DFT results

Formula & Symmetry & Method & Calculated energy band gap [eV] \\
\hline
ZrP2S6 & No. 84 & an optimally tuned hybrid with spin-orbit coupling & 3.00 \\
AgOCN & No. 11 & r2SCAN+rVV10 & 3.31 \\
Rb2C3O3 & No. 189 & HSE06 hybrid DFT & 3.99 \\
CaCoO3 & Cmcm & r2SCAN meta-GGA & 0.00 \\
ZnLi4O3 & No. 31 & r2SCAN+rVV10 & 3.07 \\
CdB2H8 & No. 118 & HSE06 hybrid DFT & 5.26 \\
VZnKO4 & No. 82 & r2SCAN meta-GGA & 3.86 \\
KBaInSb2 & Ima2 & HSE06 hybrid DFT & 1.09 \\